- B6 Np1 Re1 U1 in Pbam: r2SCAN E_f -0.60 eV per atom
- Ag1 F6 Lu1 Pb1 in P-6: PBE0 E_f -2.93 eV per atom
- RbCd2Bi2 in Pnma: LDA E_f -0.17 eV per atom
- Hf3InC in Pm-3m: r2SCAN E_f -0.55 eV per atom